Simulation summary

Task: estimate the HSE06@PBE result for a (11-20) thin film of GaAlP2 (about 8 Å thick ({110} on the underlying cubic axes), with As for the outermost P).
Answer: theoretical band gap 1.73 eV

Q: What does MACE-MPA-0 (machine-learned potential) give for SrPdPt4 [P-6m2, no. 187]?
A: The atomic volume is 19.1 A^3/atom.

Task: estimate the DFT (LDA) result for Ga substituting for Zn in perovskite KZnF3 [Pm-3m] (12.5% Ga) (remark: doubtful).
Answer: total magnetization of the cell 0.404 Bohr magnetons and largest on-site spin moment 0.250 Bohr magnetons

Task: estimate the DFT (LDA) result for a (1 1 0) slab of stishovite (silica) (11.8 Å film).
Answer: mean nearest-neighbour (NN) spacing 1.724 Å, slab thickness between the outermost nuclei 11.26 Å and closest atom–atom distance 1.665 Å

Task: estimate the DFT-PBEsol result for the (001) surface of α-Sn [Fd-3m] (9.8 Å film, hydrogen-capped).
Answer: valence band maximum below the vacuum level 4.78 eV

Q: What does DFT-PBEsol give for HfTa2NbC4 (0 1 0) [C2/m, no. 12] (4.8 Å film)?
A: The surface formation energy is 3.79 J/m2.

Q: What does DFT-PBEsol give for Ge3C5 [P-43m, no. 215]?
A: The hole effective mass m_h* harmonically averaged over directions is 0.527 m_e.

Task: estimate the MACE-MPA-0 (machine-learned potential) result for the Sb(Mg) defect (site 2 of 2) in Mg3Zn2O5 [R-3m, no. 166] (1 in 12).
Answer: substitutional energy 6.82 eV